According to r²SCAN+rVV10, NaPtAlO4 in Imma has a calculated energy band gap of 2.35 eV.